First-principles data

We ran ωB97M-V//ωB97X-D3(BJ) on gaseous SOBr2 (name: thionyl bromide) and found that its proportion of S 3p character in the extra electron's orbital in the optimised anion structure is 51 %, its proportion of O 2p character in the extra electron's orbital in the optimised anion structure is 28 %, its proportion of Br 4p character in the extra electron's orbital in the optimised anion structure is 19 % and its √⟨r²⟩ of the excess-electron orbital at the anion's equilibrium structure is 1.8 Å.
When gaseous AlS (name: aluminium monosulfide) is calculated with ωB97M-V//ωB97X-D3(BJ), the proportion of S 3p character in the extra electron's orbital in the optimised anion structure is 38 %, the proportion of Al 3s character in the extra electron's orbital in the optimised anion structure is 35 %, the proportion of Al 3p character in the extra electron's orbital in the optimised anion structure is 21 %, the proportion of the additional electron's orbital in the relaxed negative ion not described by the free atoms' occupied shells is 7 % and the √⟨r²⟩ of the excess-electron orbital at the anion's equilibrium structure is 2.1 Å.
When gaseous MnS2 (name: manganese disulfide) is calculated with ωB97M-V//ωB97X-D3(BJ) (remark: spin-contaminated), the proportion of S 3p character in the extra electron's orbital in the optimised anion structure is 92 %, the proportion of Mn 3d character in the extra electron's orbital in the optimised anion structure is 4 % and the √⟨r²⟩ of the excess-electron orbital at the anion's equilibrium structure is 2.4 Å.